Simulation summary

At the PBEsol+SOC level, AlB2 (P6/mmm) shows a mean density of states in a window of roughly ±0.4 eV centred on EF of 0.125 states/eV per atom.
At the hybrid DFT (HSE06) level, W substituting for Zr (site 3 of 3) in HfZr5P6 (C2/m) (1 in 15) shows a mean density of states in a window of roughly ±0.4 eV centred on EF of 0.419 states/eV per atom.
According to PBE0, Ca5MgTe5S (Cm) (remark: doubtful: it includes the strain energy of another functional's geometry) has a mixing enthalpy with respect to C2/m Ca5MgS6 and C2/m Ca5MgTe6 of 31.80 meV per atom.
At the hybrid DFT (HSE06) level, the (100) Pd2CaGeSi surface (I4mm) (6.3 Å thin film) (remark: doubtful) shows a mean density of states in a window of roughly ±0.2 eV centred on EF of 0.497 states/eV per atom.
At the BEEF-vdW level, the (11-20) surface of Mn4ZnGaC2 (P-6m2) (4.3 Å film) (remark: doubtful: it includes the strain energy of another functional's geometry) shows an E_surf of 2.0 J m-2.
At the DFT (r2SCAN) level, half-Heusler PbPtHf shows an E_f of -0.8 eV per atom.
At the DFT (r2SCAN) level, gallium at the aluminum position (Ga_Al) in cubic antiperovskite AlLa3N (substituted fraction x = 1/8) shows a mean density of states in a window of roughly ±0.4 eV centred on EF of 0.517 states/eV per atom.
According to DFT (r2SCAN), a neutral calcium vacancy defect (v_Ca) in AgNiCa2C (P4/mmm) (supercell of 30 atoms) has a mean density of states in a window of roughly ±0.4 eV centred on EF of 0.348 states/eV per atom.
At the vdW-DF-cx level, silicon at the aluminum position (Si_Al) in AlZrHf2 (P4/mmm) (substituted fraction x = 1/8) shows a mean density of states in a window of roughly ±0.4 eV centred on EF of 0.831 states/eV per atom.
According to SCAN+rVV10, a neutral Ca interstitial in CaFeB (P4/nmm) (24-atom cell) has a mean density of states in a window of roughly ±0.4 eV centred on EF of 0.527 states/eV per atom, a spin polarization P close to the Fermi level of -33.42 %, a net spin magnetization integrated over the cell of 6.816 Bohr magnetons and a max. atomic spin moment ms of 1.123 Bohr magnetons.
At the DFT (PBEsol) level, the (110) GaZnMg4 surface (P4/mmm) (11.5 Å thin film) (remark: doubtful) shows a mean density of states in a window of roughly ±0.2 eV centred on EF of 0.492 states/eV per atom.
According to hybrid DFT (HSE06), the (010) SrI2 surface (Pbca) (7.6 Å thin film) has a calculated lowest direct bandgap of 4.765 eV.
According to HISS+SOC, the (010) surface of PtBi2 (Pnnm) (10.2 Å film) has a work function of 4.5 eV.
At the r2SCAN+rVV10 level, SnTiHf2Te8 (P2/m) shows a mean density of states in a window of roughly ±0.4 eV centred on EF of 0.336 states/eV per atom.
At the DFT (PBEsol) level, the (10-10) surface of Y3Rh2NiIn3 (P-62m) (19.3 Å film) shows a work function of 3.4 eV.
According to MACE-MPA-0 (machine-learned potential), copper at the gallium position (Cu_Ga) in GaRh2CaSi (P4/nmm) (substituted fraction x = 1/6) has an energy of substitution of 1.0 eV.
At the DFT (PBEsol) level, the (11-20) surface of Sr2BiI (R-3m) (4.9 Å film) shows a valence band maximum below the vacuum level of 3.8 eV.
According to PET-MAD-S 1.6 (machine-learned potential), CuSbSe (Pmn21) has a lowest zone-centre optic mode frequency (negative when imaginary) of 54.67 cm^-1.
According to DFT (r2SCAN), copper at the ruthenium position (Cu_Ru) in NiRuW2 (P4/mmm) (substituted fraction x = 1/8) has a lattice parameter a of 3.806 Å, a length of lattice vector c of 3.821 Å, an average distance from the impurity site to the 12 nearest atoms of 2.693 Å and a relative change in volume per atom of -0.389 %.
At the PET-OMat-S (machine-learned potential) level, a neutral cobalt-on-iron antisite defect (Co_Fe) (next to 6 Co, 1 Fe and 7 Ga) in Ga3Co2Fe3 (R3m) (48-site supercell, all Δμ = 0 relative to the elemental phases) shows a defect formation enthalpy ΔHf of -0.5 eV.
According to MS1, Fe5S4 (I4/m) has a mean density of states in a window of roughly ±0.4 eV centred on EF of 0.497 states/eV per atom, a spin polarization P close to the Fermi level of 34.65 % and a max. atomic spin moment ms of 1.156 Bohr magnetons.
At the TASK level, the (100) surface of MgTe (P42/mnm) (15.5 Å film) shows a valence band maximum below the vacuum level of 6.5 eV.
At the r2SCAN+SOC level, a neutral interstitial boron atom (B_i) in Ga5RhLa (P4/mmm) (28-site supercell, all Δμ = 0 relative to the elemental phases) (remark: doubtful: it includes the strain energy of another functional's geometry) shows a defect formation enthalpy ΔHf of 0.7 eV.
According to SOGGA, antimony at the zinc position (Sb_Zn) in chalcopyrite ZnSiAs2 (substituted fraction x = 1/16) (remark: doubtful: it includes the strain energy of another functional's geometry) has an energy of substitution of 2.9 eV.